We ran optB88-vdW//rev-vdW-DF2 on the reaction CH$_2$NH$_2$* → CH$_2$NH* + H* on Al-terminated D023-ZrAl$_3$(110) (remark: not checked against measurements) and found that its reaction energy for separately adsorbed reactants and products is 0.22 eV. When Ga on Si's site next to Sc on Si's site in 4H-SiC in P63mc (in its lowest form at each charge) is calculated with HSEsol (remark: the spin is unsure; not checked against measurements), the (1-/0) CTL above the VBM is 0.35 eV, the shift per unit pressure of the (0/-1) defect level measured from the valence band edge, E$_T$ − E$_V$ is 4 meV/GPa and the pressure derivative of the (0/-1) level depth below the conduction-band minimum is -1 meV/GPa. When sodium at the aluminum position (NaAl) in Ga$_7$AlAs$_8$ in F$\bar{4}$3m (an ordered alloy, with the pure elements as reservoirs) is calculated with hybrid DFT (HSE06) (remark: not checked against measurements), the defect formation energy at mid-gap is 2.81 eV, the lowest-formation-energy charge state at midgap is -2 e, the ΔE$_f$(q = 0) with the Fermi energy at the VBM is 3.28 eV, the ΔE$_f$(q = -1) with the Fermi energy at the VBM is 3.68 eV and the ΔE$_f$(q = -2) with the Fermi energy at the VBM is 4.29 eV. We ran B3LYP-D4/C-PCM on the aqueous oxidation of the Ge-Si bond of GeH3-SiH3 (a cluster model of SiGe) by ClO⁻ (3 further explicit waters, etchant at 1 mol/L, one-step oxidation) (remark: this method missed its lab check; only the oxidant's O transfer was searched, and its Cl transfer may be much faster; ωB97M-V's barriers for Ge and SiGe are far above those from measured etch rates) and found that its ΔG at 25 °C from the lower to the upper of the two points defining the ωB97M-V barrier is 58.2 kJ mol⁻¹. When H⁺ release from C$_4$H$_6$O$_5$ forming C$_4$H$_5$O$_5$⁻ in aqueous medium (ligand, in any protonation state: L-malate) is calculated with r2SCAN-D4/SMD//B3LYP-D4 with 12 explicit outer waters (remark: the method's mean absolute error on like measurements is 2.0 log units), the pK_a at 25 °C is 4.8. When Mo_i in amorphous Al$_2$SiO$_5$ (charge +2, mean over cells' lowest sites) is calculated with DFT (r2SCAN) (remark: this method missed its lab check; a learned potential made the glass), the distance between Mo and the closest atom is 2.12 angstrom. When a free-standing 0.42 nm diameter [110] nanowire of TaN in Fm-3m (4 atoms per repeat, as Ta2N2) is calculated with DFT (r2SCAN) (remark: magnetic here, unlike the bulk, perhaps spuriously; another spin state competes; another spin state is nearly tied, and may conduct very differently), the density of states at the Fermi level is 0.275 states/(eV atom). When the reaction CF4* → CF3* + F* on Pt(111) is calculated with r2SCAN+rVV10//rev-vdW-DF2 (remark: not checked against measurements), the reaction energy for separately adsorbed reactants and products is 0.27 eV. When the reactant complex of the gas-phase abstraction Al(CH3CH(CH3)O)(CH3)2 + O → Al(CH3CH(CH2)O)(CH3)2 + OH (triplet) is calculated with r2SCAN-D4//ωB97X-D3(BJ) (remark: not checked against measurements), the ΔH_298 with respect to the isolated reactants is -186.3 kJ mol⁻¹. We ran r2SCAN+rVV10 on the etch step *Sn + *OH + HF(g) → *Sn-F + H2O(g) (HF turning OH into H2O; once the site has reacted with 1 HF) on pristine (110) facet of rutile-phase SnO$_2$ (1.29 nm² cell) (remark: sensitive to the slab's thickness) and found that its change in outward dipole moment per cell after the reaction step and removal of any gaseous product, relative to the surface before the step is -0.41 e Å. We ran RPBE//r2SCAN+rVV10 on the etch step I(g) → I (on its neighbour Ge), with the surface's Ge-Ge (the named bond) parted, and Ge-H formed (the first reaction of I• near the Ge-Ge dimer bond of (*Ge)2(*GeH)GeI) on Ge(100)-(2×1):H with one H on each dimer atom (1.28 nm² cell) (remark: not checked against measurements; the radical is already chemically bound; without the halogen atom's spin-orbit coupling) and found that its reactant adsorption energy before reaction (negative means binding) is -0.42 eV. When substitutional Sn on the In site at the In-core 90° Shockley partial in InP in F$\bar{4}$3m (Burgers vector 1/6⟨112⟩, line along ⟨110⟩, glide plane (111), core structure: glide set, with the double-period reconstruction, one defect per 16.7 Å of line) is calculated with DFT (r2SCAN), the shortest bond length of Sn at the dislocation core in the +1 charge state is 2.56 angstrom, the q_Löwdin(Sn) at the dislocation core, defect charge q = +1 is 0.39 e, the core-centre distance of the minimum-energy site, charge +1 is 3.5 angstrom and the percentage excess in Voronoi volume, in the pristine core, at its preferred site in charge state +1 is 7.6 %. We ran optB86b-vdW on r2SCAN geometries on vacancy-mediated migration of gold in MoP in P$\bar{6}$m2 (on Mo's site, paired with a vacancy of Mo) (remark: the same calculation in r2SCAN missed its lab check; a structure wasn't relaxed in its final electronic state; a saddle isn't fully relaxed) and found that its diffusion activation energy at constant vacancy concentration is 3.59 eV. When an ordered monolayer of the thiol C2H6S (R-SH → RS* + H*, R = ethyl, H* on a surface anion) on bare GaN(10-10) (4.06 molecules per nm², 2 per cell) is calculated with rev-vdW-DF2 (remark: not checked against measurements), the grafting energy per molecule from the vapour onto the ungrafted surface (favourable when negative) is -2.80 eV and the areal reaction energy ΔE/A (uncoated surface and gas as reference, ΔE < 0 favorable) is -11.3 eV/nm². We ran DD-PBE0 on HSE06 geometries on molybdenum at the titanium position (MoTi) in tetragonal SrTiO$_3$ in I4/mcm (charge +1, spin 1/2, about C1 symmetry, nucleus: Ti with 6 O at 1.89 to 2.02 Å, 3.92 Å from the atom with the most spin) (remark: some of the distortion may be the host's own) and found that its spin density integrated over the atom's Voronoi cell is 0.030 electrons. When the reaction cyclo[C(CHCH2)CCHCHCH]* → cyclo[C(CHCH2)CCCHCH]* + H* on Al-terminated NiAl(100) is calculated with harmonic transition-state theory on optB88-vdW//rev-vdW-DF2 (remark: the same calculation in rev-vdW-DF2 missed its lab check on barriers), the log10 k$_f$(200 °C) in s⁻¹ is 1.6, the log10 k$_f$(300 °C) in s⁻¹ is 3.7, the log10 k$_f$(400 °C) in s⁻¹ is 5.2 and the 300 °C reverse rate constant per site at unit coverages, log10(k/s⁻¹) is 1.8.